Computed values

When tetragonal HfCuSi2 (P4/nmm, #129) ((001) in-plane biaxial strain of -1.2%) is calculated with MGGAC, the theoretical bandgap is 0.00 eV. We ran DFT (PBEsol) on tetragonal Cs2CuAuBr6 (I4/mmm, #139) and found that its frequency of the lowest Γ-point optical mode (negative values denote imaginary frequencies) is 34.83 cm⁻¹.